First-principles data

α-titanium trichloride, 2D sheet, 1 layer
functional: r²SCAN+D3(BJ)
remark: doubtful: the cells may be in different spin or electronic states, so their differences needn't come from the stated change
⟨d_NN⟩: 2.419 Å
cell length a: 6.109 Å

AuAg4Zn4 in I4/mmm, (110) surface, 12.4 Å film
functional: PBEsol
⟨d_NN⟩: 2.702 Å
slab thickness between the outermost nuclei: 10.13 Å
shortest interatomic distance d_min: 2.689 Å

(001)-oriented HfKO3 surface in C2/c, monoclinic, 8.3 Å film
functional: r2SCAN
⟨d_NN⟩: 2.003 Å
slab thickness between the outermost nuclei: 7.548 Å
shortest interatomic distance d_min: 1.521 Å

(110)-oriented IrFeTiHf surface in F-43m, cubic, 8.8 Å film
functional: PBEsol
⟨d_NN⟩: 2.555 Å
slab thickness between the outermost nuclei: 6.871 Å
shortest interatomic distance d_min: 2.380 Å